Computed values

Calculations on monoclinic CaCrO5P (No. 15) with r2SCAN+U yield an average atomic basin volume of calcium from Bader analysis of 11.8 Å^3, an average atomic basin volume of chromium from Bader analysis of 7.8 Å^3, an average atomic basin volume of phosphorus from Bader analysis of 2.8 Å^3 and an average atomic basin volume of oxygen from Bader analysis of 13.5 Å^3.
With r²SCAN, we obtain for orthorhombic CaO6Pb2Pt (No. 65) an average atomic basin volume of calcium from Bader analysis of 12.0 Å^3, an average atomic basin volume of lead from Bader analysis of 14.9 Å^3, an average atomic basin volume of platinum from Bader analysis of 19.4 Å^3 and an average atomic basin volume of oxygen from Bader analysis of 13.3 Å^3.
With r²SCAN, we obtain for Y5Os4Ge10 (P4/mbm) an average atomic basin volume of yttrium from Bader analysis of 15.3 Å^3, an average atomic basin volume of osmium from Bader analysis of 22.8 Å^3 and an average atomic basin volume of germanium from Bader analysis of 19.9 Å^3.
With r²SCAN, we obtain for monoclinic B4Be2Zr3 (No. 12) an average atomic basin volume of zirconium from Bader analysis of 12.7 Å^3, an average atomic basin volume of beryllium from Bader analysis of 3.3 Å^3 and an average atomic basin volume of boron from Bader analysis of 14.0 Å^3.
With r²SCAN, we obtain for tetragonal Cu4SrZn8 (No. 139) an average atomic basin volume of strontium from Bader analysis of 17.1 Å^3, an average atomic basin volume of copper from Bader analysis of 14.1 Å^3 and an average atomic basin volume of zinc from Bader analysis of 15.0 Å^3.
Calculations on Ba3Bi2O (Pbam) with r2SCAN+rVV10 yield an average atomic basin volume of barium from Bader analysis of 29.7 Å^3, an average atomic basin volume of bismuth from Bader analysis of 50.5 Å^3 and an average atomic basin volume of oxygen from Bader analysis of 19.9 Å^3.
Calculations on tetragonal CuFe2Pt4Rh (No. 99) with r²SCAN yield an average atomic basin volume of iron from Bader analysis of 9.9 Å^3, an average atomic basin volume of rhodium from Bader analysis of 13.7 Å^3, an average atomic basin volume of platinum from Bader analysis of 17.0 Å^3 and an average atomic basin volume of copper from Bader analysis of 10.3 Å^3.
Calculations on monoclinic AlIn2Sr2 (No. 12) with r²SCAN yield an average atomic basin volume of strontium from Bader analysis of 22.4 Å^3, an average atomic basin volume of indium from Bader analysis of 41.6 Å^3 and an average atomic basin volume of aluminum from Bader analysis of 26.3 Å^3.
Calculations on monoclinic C3Co3Mn4Y2 (No. 15) with r²SCAN yield an average atomic basin volume of yttrium from Bader analysis of 13.3 Å^3, an average atomic basin volume of manganese from Bader analysis of 10.6 Å^3, an average atomic basin volume of cobalt from Bader analysis of 16.2 Å^3 and an average atomic basin volume of carbon from Bader analysis of 10.7 Å^3.
Calculations on NaBS2O8 (P2/c) with r²SCAN yield an average atomic basin volume of sodium from Bader analysis of 9.1 Å^3, an average atomic basin volume of boron from Bader analysis of 1.1 Å^3, an average atomic basin volume of sulfur from Bader analysis of 3.5 Å^3 and an average atomic basin volume of oxygen from Bader analysis of 16.1 Å^3.
Calculations on Sc5Cu2 (C2/c) with r²SCAN yield an average atomic basin volume of scandium from Bader analysis of 14.9 Å^3 and an average atomic basin volume of copper from Bader analysis of 33.3 Å^3.
With r²SCAN, we obtain for cubic F6Rb3Y (No. 225) an average atomic basin volume of rubidium from Bader analysis of 28.8 Å^3, an average atomic basin volume of yttrium from Bader analysis of 12.1 Å^3 and an average atomic basin volume of fluorine from Bader analysis of 19.7 Å^3.
Calculations on cubic AlPtY4 (No. 216) with r²SCAN yield an average atomic basin volume of yttrium from Bader analysis of 21.0 Å^3, an average atomic basin volume of platinum from Bader analysis of 37.4 Å^3 and an average atomic basin volume of aluminum from Bader analysis of 34.5 Å^3.
Calculations on Ag3ZnIn2 (C2/c) with r²SCAN yield an average atomic basin volume of silver from Bader analysis of 19.5 Å^3, an average atomic basin volume of zinc from Bader analysis of 15.2 Å^3 and an average atomic basin volume of indium from Bader analysis of 20.2 Å^3.
Calculations on trigonal Cl6Cr2Cs (No. 162) with r2SCAN+U+rVV10 yield an average atomic basin volume of cesium from Bader analysis of 38.6 Å^3, an average atomic basin volume of chromium from Bader analysis of 10.1 Å^3 and an average atomic basin volume of chlorine from Bader analysis of 30.1 Å^3.
With r²SCAN, we obtain for monoclinic AlGd2Ge2 (No. 15) an average atomic basin volume of gadolinium from Bader analysis of 19.1 Å^3, an average atomic basin volume of aluminum from Bader analysis of 16.3 Å^3 and an average atomic basin volume of germanium from Bader analysis of 26.9 Å^3.
Calculations on Ca2BiH (P4/nmm) with r²SCAN yield an average atomic basin volume of calcium from Bader analysis of 15.0 Å^3, an average atomic basin volume of bismuth from Bader analysis of 53.8 Å^3 and an average atomic basin volume of hydrogen from Bader analysis of 11.1 Å^3.
With r²SCAN, we obtain for trigonal Ag8LaSn3 (No. 156) an average atomic basin volume of lanthanum from Bader analysis of 22.3 Å^3, an average atomic basin volume of silver from Bader analysis of 19.2 Å^3 and an average atomic basin volume of tin from Bader analysis of 25.6 Å^3.
Calculations on monoclinic Bi6Y5Zr (No. 12) with r2SCAN+rVV10 yield an average atomic basin volume of yttrium from Bader analysis of 17.3 Å^3, an average atomic basin volume of zirconium from Bader analysis of 17.7 Å^3 and an average atomic basin volume of bismuth from Bader analysis of 42.9 Å^3.
Calculations on monoclinic AlFe3Ni6 (No. 11) with r²SCAN yield an average atomic basin volume of iron from Bader analysis of 10.6 Å^3, an average atomic basin volume of nickel from Bader analysis of 12.4 Å^3 and an average atomic basin volume of aluminum from Bader analysis of 5.4 Å^3.
With r²SCAN, we obtain for Zr2V2SnSi (P4mm) an average atomic basin volume of zirconium from Bader analysis of 16.3 Å^3, an average atomic basin volume of vanadium from Bader analysis of 13.3 Å^3, an average atomic basin volume of tin from Bader analysis of 27.0 Å^3 and an average atomic basin volume of silicon from Bader analysis of 22.6 Å^3.
With r2SCAN+rVV10, we obtain for monoclinic At6GdSb (No. 5) an average atomic basin volume of gadolinium from Bader analysis of 19.1 Å^3, an average atomic basin volume of antimony from Bader analysis of 24.9 Å^3 and an average atomic basin volume of astatine from Bader analysis of 52.7 Å^3.
Calculations on Na6O(AsO4)Br (F-43m) with r²SCAN yield an average atomic basin volume of sodium from Bader analysis of 9.6 Å^3, an average atomic basin volume of arsenic from Bader analysis of 8.0 Å^3, an average atomic basin volume of oxygen from Bader analysis of 20.4 Å^3 and an average atomic basin volume of bromine from Bader analysis of 48.2 Å^3.
With r²SCAN, we obtain for orthorhombic CNbV2 (No. 63) an average atomic basin volume of niobium from Bader analysis of 15.1 Å^3, an average atomic basin volume of vanadium from Bader analysis of 10.6 Å^3 and an average atomic basin volume of carbon from Bader analysis of 11.0 Å^3.